DFT results

K4(Se2)(SeH)2 in C2/m by r2SCAN+SOC => electronic band gap at the r2SCAN+SOC level 1.73 eV